Simulation summary

r2SCAN meta-GGA predicts that hexagonal HfPt2Zn3 in P6/mmm, no. 191 has a Fermi-level DOS including spin-orbit effects of 0.54 per eV per atom and a cohesive energy with SOC of 4.09 eV atom⁻¹. r²SCAN+rVV10 predicts that RaHfAs2 in R-3m has a Fermi-level DOS including spin-orbit effects of 0.14 per eV per atom. r2SCAN meta-GGA gives rhombohedral Ba3SbO6 in R-3, no. 148 a Fermi-level DOS including spin-orbit effects of 0.50 per eV per atom. r2SCAN meta-GGA gives tetragonal TaNb14Mo in P4/mmm, no. 123 a Fermi-level DOS including spin-orbit effects of 1.32 per eV per atom.